GGA-PBE run on YInSi₂O₇ (C2, #5), -2% uniaxial strain along [001] finished: a = 6.854 Å, length of lattice vector b = 8.956 Å, unit-cell parameter c = 4.668 Å, density = 4.402 g/cc, mean nearest-neighbour distance = 1.744 Å, smallest first-neighbour distance of indium = 2.184 Å
GGA-PBE run on Li2Fe3TeO8 (P63mc), at 1.5 GPa finished: a = 5.921 Å, unit-cell parameter c = 9.859 Å, density = 4.848 g/cc, mean nearest-neighbour distance = 1.954 Å, smallest first-neighbour distance of oxygen = 1.832 Å, largest O–ligand distance in the first coordination shell = 2.109 Å